Computed values

[SevenNet-0 (machine-learned potential)] AsFMgO4Zn in C2/c: lowest optical phonon at the zone centre (negative if imaginary) = -120.4 cm⁻¹
[HSE] Mg2C3 in Pnnm, at 3 GPa: onset of strong absorption (10 per μm) = 3.854 eV, reflectance at 589 nm = 17.52 %, refractive index at 589 nm = 2.440, extinction coefficient at 589 nm = 0.000, refractive index at 193 nm = 1.661, extinction coefficient at 193 nm = 1.552
[r²SCAN] CaNiO2 in P4/mmm, at 12 GPa: volume = 10.5 Å³/atom
[HISS] InRu4Ti in F-43m: density of states within about 0.2 eV of the Fermi level = 0.578 states/eV per atom
[r²SCAN] O4SiTi in I4_1/a, +4.5% uniaxial strain along [110], other dimensions held: mean distance to the nearest neighbour = 1.725 Å, shortest distance from Si to its first shell of neighbours = 1.667 Å, longest distance from Si to its first shell of neighbours = 1.681 Å
[GGA-PBEsol] AuBiO2 in C2/m: calculated band gap = 0.75 eV
[SevenNet-l3i5 (machine-learned potential)] Pt4Rh3 in Immm, at 2 GPa: volume = 15.0 Å³/atom
[r²SCAN] NiRh2Sr2 in Immm: density of states within about 0.2 eV of the Fermi level = 0.806 states/eV per atom
[GGA-PBEsol] ordered HgS0.6Se0.4 in Cm, +2.4% uniaxial strain along [010]: energy relative to the unstrained cell = 1.982 meV/atom, uniaxial stress, positive in tension = 1.031 GPa
[r2SCAN-L] T′-CuLa2O4 in I4/mmm: formation energy = -2.85 eV/atom
[GGA-PBEsol] Cu4Pd8Sc3Y in Immm, +0.75% uniaxial strain along [001]: volume = 15.3 Å³/atom
[HSEsol] MgZr2Pt4Zn in R3m, R3m order with 25% unlike pairs (remark: doubtful: it includes the strain energy of another functional's geometry): energy relative to the R-3m order with 100% unlike pairs = 55.79 meV/atom
[MVS] GdO2 in Fm-3m: magnetic moment = 2.00 μB/atom
[r²SCAN] Ag7Ge in Fm-3m, +1% biaxial strain in the (001) plane: density = 9.868 g/cm³, mean distance to the nearest neighbour = 2.898 Å, shortest distance from Ge to its first shell of neighbours = 2.898 Å, longest distance from Ge to its first shell of neighbours = 2.933 Å, strain normal to the (001) plane = -1.448 %
[GGA-PBEsol] Mo3Ta in Immm: density of states within about 0.2 eV of the Fermi level = 0.471 states/eV per atom, mean Fermi velocity = 7.552 10⁵ m/s
[HSE] K2NiF4-type Ca2GeO4: calculated band gap = 5.10 eV
[rVV10] C20H12Br2N4O4 in Cc: formation energy = -0.20 eV/atom
[r²SCAN] GaInLu4N2 in P-6m2, on the lattice of Y4InGaN2: elastic constant C33 = 132.8 GPa, elastic constant C44 = 54.33 GPa, Poisson's ratio (Hill average) = 0.194, longitudinal speed of sound in a polycrystal = 3.872 km/s, transverse speed of sound in a polycrystal = 2.386 km/s, elastic Debye temperature = 286.4 K
[r²SCAN] GePt3Sc in P4mm: formation energy = -0.89 eV/atom
[WC] Al4AsBi6In3 in R3m (remark: doubtful: it includes the strain energy of another functional's geometry): formation energy = 0.06 eV/atom
[PET-OMat-S (machine-learned potential)] CdH10K6Zn in I-42m, -2% biaxial strain in the (001) plane: volume = 18.1 Å³/atom
[GGA-PBEsol] CaPtRuSi2 in I-4m2: reflectance at 589 nm = 52.81 %, refractive index at 589 nm = 2.597, extinction coefficient at 589 nm = 3.012, refractive index at 193 nm = 1.911, extinction coefficient at 193 nm = 1.822
[r2SCAN-L] NiPt2Ta in I4/mmm: formation energy = -0.62 eV/atom
[r²SCAN] CaPb2Te3 in Immm: formation energy = -0.97 eV/atom